At the hybrid DFT (HSE06) level, Sc6SnPbS [P3m1] (remark: doubtful: it includes the strain energy of another functional's geometry) shows an energy of mixing from Sc6Sn2S and Sc6Pb2S in the P-3m1 structure of 0.519 meV/atom.